DFT results

r²SCAN with hybrid band edges gives GaN with an a-Ga<sub>0.7</sub>La<sub>0.3</sub>O<sub>1.5</sub> overlayer (remark: a learned potential made the glass; this method failed a lab check: barrier for electrons) a conduction-band offset ΔE<sub>c</sub> (insulator relative to the semiconductor) of 0.978 eV. r²SCAN+rVV10 with HSE06 band edges gives CdS(110) [F-43m] contacted by MnPt(001) [P4/mmm] (remark: this method failed a lab check: a barrier's change between two metals on one substrate) a Φ<sub>Bn</sub> of -0.13 eV and a Φ<sub>Bp</sub> of 2.24 eV. r²SCAN+rVV10 with HSE06 band edges gives Os(0001) on LaAlO3(10−10) (rhombohedral perovskite structure) a Φ<sub>Bn</sub> of 2.18 eV. r²SCAN with HSE06 band edges gives BeTe(001) contacted by Zr<sub>2</sub>Ag (remark: this method failed its lab check) a Φ<sub>Bn</sub> of 1.24 eV and a Φ<sub>Bp</sub> of 1.16 eV. r²SCAN+rVV10 with HSE06 band edges gives Co(0001) on a baddeleyite-structured HfO<sub>2</sub>(−111) substrate a Φ<sub>Bn</sub> of 2.06 eV. DFT-HSE06 predicts that Cl interstitial at the interface between Ti<sub>3</sub>SiC<sub>2</sub>(0001) and 4H-SiC(0001) (impurity sheet density 3.05×10¹⁴ cm⁻²) (remark: the cell has a built-in field; a lone dopant may differ; an idealized interface; the same calculation in r2SCAN failed its lab check on Si and Ge) has an n-type Schottky barrier height of 0.76 eV and a Φ<sub>Bp</sub> of 2.37 eV. r²SCAN+rVV10 with HSE06 band edges gives the Sn(100)–1L-WS<sub>2</sub> interface (remark: this method failed a lab check: a barrier's change between two contacts, against spectra) a Φ<sub>Bn</sub> of 0.624 eV and a Φ<sub>Bp</sub> of 1.443 eV. r²SCAN with HSE06 band edges predicts that Si(001) contacted by Ti<sub>5</sub>Si<sub>3</sub>, with segregated Ir (remark: this method failed its lab check) has a Φ<sub>Bn</sub> of 0.58 eV and a Φ<sub>Bp</sub> of 0.54 eV. r²SCAN+rVV10 with HSE06 band edges gives MoS<sub>2</sub>(0001) [R3m] contacted by YSi<sub>2</sub>(10-11) [P6/mmm] (remark: this method failed a lab check: a barrier's change between two metals on one substrate) a Φ<sub>Bn</sub> of 0.34 eV and a Φ<sub>Bp</sub> of 1.08 eV. r²SCAN with hybrid band edges predicts that 4H-SiC with an a-Ga<sub>0.8</sub>La<sub>0.2</sub>O<sub>1.5</sub> overlayer (remark: a learned potential made the glass; this method failed a lab check: barrier for electrons) has a conduction-band offset ΔE<sub>c</sub> (insulator relative to the semiconductor) of -0.463 eV. r²SCAN+rVV10 with HSE06 band edges gives AlGaAs<sub>2</sub>(100) [P-4m2] [zincblende (110)] contacted by AuSn<sub>4</sub>(110) [Ccce] (remark: this method failed a lab check: a barrier's change between two metals on one substrate) a Φ<sub>Bn</sub> of 1.07 eV and a Φ<sub>Bp</sub> of 0.68 eV. r²SCAN+rVV10 with HSE06 band edges predicts that Ga<sub>4</sub>GeO<sub>8</sub>(001) [C2/m] contacted by BaPd(111) [Cmcm] (remark: this method failed a lab check: a barrier's change between two metals on one substrate) has a Φ<sub>Bn</sub> of 0.83 eV and a Φ<sub>Bp</sub> of 3.42 eV. r²SCAN with HSE06 band edges predicts that GaSb(001) contacted by V<sub>2</sub>C (remark: this method failed its lab check) has a Φ<sub>Bn</sub> of 0.50 eV and a Φ<sub>Bp</sub> of 0.04 eV. r²SCAN with hybrid band edges predicts that 1L-WS<sub>2</sub> with an a-Hf<sub>0.6</sub>Ga<sub>0.4</sub>O<sub>1.8</sub> overlayer (remark: a learned potential made the glass; this method failed its lab check) has a conduction-band offset ΔE<sub>c</sub> (insulator relative to the semiconductor) of 1.293 eV and a valence-band offset ΔE<sub>v</sub> (barrier for holes) of 2.392 eV. r²SCAN+rVV10 with HSE06 band edges gives HfO<sub>2</sub>(010) [Pbca] contacted by Bi<sub>2</sub>Ir<sub>2</sub>O<sub>7</sub>(100) [Fd-3m] (remark: this method failed a lab check: a barrier's change between two metals on one substrate) a Φ<sub>Bn</sub> of 3.59 eV and a Φ<sub>Bp</sub> of 2.42 eV. r²SCAN+rVV10 with HSE06 band edges predicts that the Al(100)–1L-WS<sub>2</sub> interface (remark: this method failed a lab check: a barrier's change between two contacts, against spectra) has a Φ<sub>Bn</sub> of 0.643 eV and a Φ<sub>Bp</sub> of 1.423 eV. r²SCAN+rVV10 with HSE06 band edges predicts that Ir(111) on a rutile-structured GeO<sub>2</sub>(101) substrate has a Φ<sub>Bn</sub> of 0.97 eV. r²SCAN with HSE06 band edges predicts that Ti on O-terminated diamond(111) (remark: this method failed its lab check) has a Φ<sub>Bn</sub> of 3.65 eV and a Φ<sub>Bp</sub> of 1.65 eV. r²SCAN with HSE06 band edges predicts that Ni2P on β-Ga2O3(001) (remark: this method failed its lab check) has a Φ<sub>Bn</sub> of 0.90 eV and a Φ<sub>Bp</sub> of 3.29 eV. r²SCAN+rVV10 with HSE06 band edges gives the Ni(111)–1L-ZrNCl interface (remark: this method failed a lab check: a barrier's change between two contacts, against spectra) a Φ<sub>Bn</sub> of 0.182 eV and a Φ<sub>Bp</sub> of 2.70 eV. r²SCAN+rVV10 with HSE06 band edges gives Cu<sub>2</sub>ZnGeSe<sub>4</sub>(001) [I-42m] contacted by ScGe<sub>2</sub>(010) [Cmcm] (remark: this method failed a lab check: a barrier's change between two metals on one substrate) a Φ<sub>Bn</sub> of -0.07 eV and a Φ<sub>Bp</sub> of 0.86 eV. r²SCAN with hybrid band edges predicts that 1L-MoSe<sub>2</sub> with an a-B<sub>2</sub>O<sub>3</sub> overlayer (remark: a learned potential made the glass; this method failed its lab check) has a conduction-band offset ΔE<sub>c</sub> (insulator relative to the semiconductor) of 3.11 eV and a valence-band offset ΔE<sub>v</sub> (barrier for holes) of 5.475 eV. r²SCAN+rVV10 with HSE06 band edges gives Pt(111) on a CaWO<sub>4</sub>(112) substrate a Φ<sub>Bn</sub> of 2.37 eV. r²SCAN+rVV10 with HSE06 band edges gives Pd(001) on Sr-ended SrHfO3(010) (orthorhombic perovskite structure) a Φ<sub>Bn</sub> of 3.03 eV.